Within r2SCAN+rVV10, an Y dopant on a La site (Y_{La}) (15-fold site) in orthorhombic La3AlO in Cmcm (1 out of 18) is found to have a DOS near EF (about ±0.4 eV) of 0.763 states/eV per atom.
Within GGA-PBEsol, La substituting for Nb in AlB2-type NbB2 in P6/mmm (1 in 8) is found to have a DOS near EF (about ±0.4 eV) of 0.339 states/eV per atom.
A Fe dopant on a Mn site (Fe_{Mn}) in orthorhombic MnCoO4 in Imma (1 out of 4) was studied in GGA-PBEsol, where its DOS near EF (about ±0.4 eV) equals 0.674 states/eV per atom, its spin polarization P close to the Fermi level equals -46.46 %, its total spin magnetic moment of the cell equals 14.96 μ_B and its maximum spin magnetic moment on a single atom equals 2.493 μ_B.
Within HSE, a (001)-oriented orthorhombic Ra2AuO3 surface in Immm (6.7-Å-thick slab) is found to have a DOS near EF (about ±0.2 eV) of 0.060 states/eV per atom.
A neutral Xe interstitial defect (Xe_{i}) in monoclinic Ba2LaCu5S6 in C2/m (supercell size: 42 atoms, reference: pure elements) was studied in HSE (remark: doubtful: it includes the strain energy of another functional's geometry), where its E_f equals 5.96 eV.
Within WC, a Pb dopant on a Cd site (Pb_{Cd}) in cubic cadmium telluride (1 out of 16) (remark: doubtful: it includes the strain energy of another functional's geometry) is found to have a ΔE_sub of 0.78 eV.
Within PET-OMAD-S (machine-learned potential), Zr4GaSnC2 in P-6m2 is found to have a lowest optical phonon frequency at Γ (imaginary shown as negative) of 65.46 cm-1.
a (110)-oriented tetragonal Ta4Rh5In surface in P4/mmm (8.1-Å-thick slab) was studied in r²SCAN, where its work function Φ equals 4.51 eV.